Computed values

Task: estimate the r2SCAN ΔSCF on r2SCAN+rVV10 geometries result for a Pt atom (in C8H13Pt; bonded to 4 C, and to N and Ga of the surface) of reacted Pt(MeCp)Me3 (split into C8H13Pt (on Ga and N) and CH3 (on Ga)) on bare GaN(10-10) (coverage 1.01 per nm²) (remark: not checked against measurements; other products may be lower; less sure for a transition metal in a compound).
Answer: core-level Pt 4f7/2 binding-energy shift (relative to Pt bonded to 8 C in gaseous Pt(MeCp)Me3) -0.99 eV, initial-state part of the Pt 4f7/2 shift (relative to Pt bonded to 8 C in gaseous Pt(MeCp)Me3) 0.65 eV and final-state (screening) part of the Pt 4f7/2 shift (relative to Pt bonded to 8 C in gaseous Pt(MeCp)Me3) -1.64 eV